Calculated properties

HSE06 (relaxed in HSE06) run on interstitial fluorine in amorphous indium gallium zinc oxide (In:Ga:Zn = 3:1:2), site of a threefold-coordinated fluoride anion at charge -1, F bound to Ga at 2.22 Å and In at 2.28 and 2.44 Å, EF at the bottom of the conduction band, with respect to ½F2 (remark: a learned potential made the glass; not checked against measurements; one site in one model; includes a lasting rearrangement of the glass) finished: formation energy (charge -1) = -3.26 eV
PBE0-D3(BJ)//ωB97X-D3(BJ) run on gaseous B(NHMe)3, name: tris(methylamino)borane finished: vertical ionization energy = 7.92 eV
DFT (r2SCAN) run on SiC (carborundum) [P63mc, No. 186], substitutional F on the C site at the C-core 90° Shockley partial in the basal plane, 4H polytype, Burgers vector 1/3⟨1-100⟩, line along ⟨11-20⟩, glide plane (0001), core structure: glide set, with the double-period reconstruction, one defect per 12.3 Å of line (remark: this method missed its lab check in Si) finished: binding energy to the dislocation (positive if they attract, charge +1) = 3.74 eV, binding energy to the dislocation (positive if they attract, charge 0) = 4.02 eV, binding energy to the dislocation (positive if they attract, charge -1) = 4.55 eV
harmonic transition-state theory on optB88-vdW//rev-vdW-DF2 run on the reaction RuCl2(CO)3* + SiH3* → RuCl(CO)3* + SiH3Cl* on Ru(0001) (remark: the same calculation in rev-vdW-DF2 missed its lab check on barriers; only an estimate, as no saddle converged; a reactant or product has no intact minimum) finished: log10 of the forward rate constant in s⁻¹ (200 °C, per site at unit coverages) = 1.9, log10 of the forward rate constant in s⁻¹ (300 °C, per site at unit coverages) = 3.6, log10 of the forward rate constant in s⁻¹ (400 °C, per site at unit coverages) = 4.9
r²SCAN+rVV10 run on vitreous Hf2Si2O5N2, reaction Hf-N + H2O → Hf-OH + H-N of one molecule with one Hf-N bond, at one 2.17 Å bond picked as typical, with the attacked Hf bonded to 3 N and 5 O, and the leaving N to 1 Si and 3 Hf at angles of 90°, 109° and 125° to the bond, with the molecule beside it, before it reacts (remark: a learned potential made the glass; other bonds change too) finished: distance from the attacked Hf to the leaving N = 2.21 Å, distance from the attacked Hf to the molecule's O = 2.42 Å, distance from the molecule's O to the transferred H = 1.06 Å, distance from the leaving N to the transferred H = 2.87 Å
hybrid DFT (HSE06) run on α-Al2O3 [R-3c], Zr on Al's site, charge 0, spin 1/2, about C1 symmetry, nucleus: Zr with 6 O at 1.99 to 2.19 Å, part of the defect and with the most spin (remark: not checked against measurements) finished: quadrupole coupling eQVzz/h of ⁹¹Zr = -51.8 MHz, field-gradient asymmetry η = 0.35
HSE06 on r²SCAN+rVV10 geometries run on Si-substituted Pca2₁ ZrO2, 6.25% of cation sites, in-plane lattice fixed to the polar phase's (001) plane at 0% biaxial strain, most stable orientation of this phase, one Zr30Si2O64 special quasirandom structure (remark: not checked against measurements) finished: computed band gap (counting any defect levels) = 5.43 eV
transition-state theory on rev-vdW-DF2//r²SCAN+rVV10 run on β-Si3N4(0001) terminated with 6.0 NH2/nm² and 6.0 NH/nm², etch step (*N)2(*NH)SiF + COF2(g) → (*N)2SiF2 + *NH(COF) (COF2 breaking the Si-N back bond (to *NH)), simulation cell with a 1.50 nm² cross-section parallel to the surface (remark: r2SCAN+rVV10 missed its lab check on barriers) finished: log10 of the rate of crossing the barrier in s⁻¹ (from the gas at 1 Torr, per free site, 25 °C) = -37.7, log10 of the rate of crossing the barrier in s⁻¹ (from the gas at 1 Torr, per free site, 250 °C) = -21.6, log10 of the rate of crossing the barrier in s⁻¹ (from the gas at 1 Torr, per free site, 600 °C) = -12.9, log10 of the rate constant of crossing the barrier in s⁻¹ (from the adsorbed state, 25 °C) = -31.1, log10 of the rate constant of crossing the barrier in s⁻¹ (from the adsorbed state, 250 °C) = -13.4, log10 of the rate constant of crossing the barrier in s⁻¹ (from the adsorbed state, 600 °C) = -4.0
DFT-PBEsol run on BAs [F-43m], in tension along [100], other stresses relaxed (remark: not checked against measurements) finished: engineering tensile strain at the peak stress = 32.5 %
DFT (r2SCAN) run on InAs (F-43m) at 6.25% Ga occupancy of the In site (1.1×10²¹ Ga atoms per cm³), periodically repeated neutral impurity, at the pure host's r2SCAN+rVV10 lattice constants, SOC not included (remark: not checked against measurements) finished: number of free carriers per dopant in the host's bands = 0.00
LDA + Kubo-Greenwood on PBEsol geometries run on CoSi2 (cobalt disilicide) [Fm-3m, No. 225], random substitution of silicon by boron, 5.8 defects per 100 lattice sites, i.e. 9% of the Si sublattice, static lattice, directionally averaged (remark: not checked against measurements; many defects may have changed form on relaxing) finished: residual resistivity = 133 μΩ cm, residual resistivity per defect concentration = 23 μΩ cm per % of sites
ωB97M-V//ωB97X-D3(BJ) run on gas-phase dissociation SiMe2(NiPr2)⁺ → SiMe(NiPr2) + CH3⁺ (remark: not checked against measurements) finished: dissociation energy at 0 K = 6.60 eV
CCSD(T)//ωB97X-D3(BJ) run on the gas-phase dissociative ionization e⁻ + HSCH2CH2SH → HSCHCH2SH⁺ (rearranged) + H + 2 e⁻, parent molecule: 1,2-ethanedithiol (remark: not checked against measurements) finished: thermochemical threshold energy at 0 K = 10.88 eV
r²SCAN+rVV10 run on Ge(111):Cl (1 Cl per top Ge), etch step (*Ge)3GeCl + H2O(g) → (*Ge)3Ge(OH) + HCl(g) (H2O replacing Cl), computational cell spanning 1.25 nm² in the surface plane finished: Ge-O distance at the transition state (a bond that the reaction forms) = 1.88 Å, Cl-H distance at the transition state (a bond that the reaction forms) = 1.54 Å, O-H distance at the transition state (a bond that the reaction breaks) = 1.18 Å, Ge-Cl distance at the transition state (a bond that the reaction breaks) = 3.19 Å
ωB97X-D3(BJ) run on the reactant complex of the gas-phase reaction Ru(cyclo[CHCHCHCHN])(EtCp) + Si(OH)(NH2)3 → Ru(OSi(NH2)3)(EtCp) + cyclo[CHCHCHCHNH], singlet; second reactant: a molecular model of a silanol on nitride; surface modeled: silicon nitride finished: H-N distance (bond that the reaction forms) = 1.85 Å, H-N Mayer bond order (bond that the reaction forms) = 0.04
r²SCAN on r²SCAN+rVV10 geometries run on bare NiSi(010), in the setting Pnma, whose b is the shortest axis, surface Si atom (bonded to 4 Ni and Si, and to Si of the adsorbate; 0.1 Å above the adsorbate-free surface's top heavy atom) beside reacted SiHCl3 (split into Cl2HSi (on Ni and Si) and Cl (on Si)), coverage 0.89 per nm² (remark: the thin slab distorts; the surface is metastable, as it has a lower form; other products may be lower) finished: Bader charge of Si (ground state) = 0.47 e, Bader charge of Si (with the core hole, counting its charge) = -0.77 e
RPBE on rescaled r²SCAN geometries run on WSi2 [I4/mmm] finished: energy of formation = -0.31 eV/atom; vs experimental value: formation enthalpy = -91.8 kJ/mol, or -0.317 eV/atom
transition-state theory on r²SCAN+rVV10 run on hydrogenated amorphous silicon carbonitride (SiCN:H) with 39% H (modelled as Si36N22C28H54), reaction Si-H + NH3 → Si-NH2 + H2 of one molecule with one Si-H bond, at one 1.49 Å bond picked for a low product, with the attacked Si bonded to 1 H, 2 N and 1 C, and the leaving H to 1 Si (remark: not checked against measurements; the glass is a bond-switching model; other bonds change too; no tunnelling or back reaction) finished: log10 of the prefactor in s⁻¹ (including the zero-point term, 25 °C) = 13.2, log10 of the rate constant in s⁻¹ (once the molecule is beside the bond, 400 °C) = 1.4, log10 of the rate per bond in s⁻¹ (in equilibrium with the gas at 1 bar, 400 °C) = -4.1, log10 of the prefactor in s⁻¹ (including the zero-point term, 400 °C) = 12.4, log10 of the rate constant in s⁻¹ (once the molecule is beside the bond, 900 °C) = 5.8, log10 of the rate per bond in s⁻¹ (in equilibrium with the gas at 1 bar, 900 °C) = -0.2
DFT (r2SCAN) run on Ta at the coincidence interface of Cu(111) with cubic (3C) SiC(111) terminated by Si, 1 solute per 0.72 nm², 13:9 surface unit cell match, twist angle 13.9°, SiC strain -1.4% and -1.4% (remark: not checked against measurements; an idealized interface, with no sites tried inside the SiC) finished: segregation energy from a substitutional site in bulk Cu (negative if bound) (most stable site) = -1.07 eV
B2GP-PLYP-D3(BJ)//ωB97X-D3(BJ) run on dipolar dissociation (DD) channel e⁻ + IrI(CO)3 → I⁻ + [Ir(CO)3]⁺ + e⁻ (gas phase) (remark: not checked against measurements) finished: thermochemical threshold energy at 0 K = 7.93 eV
scalar-relativistic r²SCAN run on neutral Pd atom interacting with a neutral Au atom in vacuum, lowest state found, V(r)/(Z_1Z_2e²/4πε_0r) (remark: not checked against measurements) finished: screening function (0.9 Å apart) = 0.00771, screening function (1 Å apart) = 0.00534, screening function (1.1 Å apart) = 0.00374, screening function (1.2 Å apart) = 0.00263, screening function (1.3 Å apart) = 0.00184, screening function (1.4 Å apart) = 0.00126
r²SCAN+rVV10 run on bulk cubic perovskite SrNbO3, fully relaxed cell (remark: not checked against measurements) finished: lattice constant a = 4.026 Å
r²SCAN with semicore states run on InGaZnO4 (amorphous, low density, 5.53 g/cm³), Zn atom (bonded to 4 O at 1.93 to 2.11 Å), defect-free, melt-quenched sample 6 (remark: such values missed their lab check; a learned potential made the glass) finished: quadrupole coupling C_Q of ⁶⁷Zn = 26.1 MHz
r²SCAN+rVV10 run on a-TiO2 with a surface OH coverage of 4.1 per nm², reaction [C6H6N]* + TiCl4 → Cl* + [C6H6N]TiCl3 at a full inhibitor layer of aniline (bound by aniline + OH* → C6H6N* + H2O; 2.7 per nm²), less one molecule per cell,, cell footprint 1.46 nm² (remark: not checked against measurements; one patch of a glass that a learned potential made) finished: reaction energy (from the separated reactants to the separated products) = 0.02 eV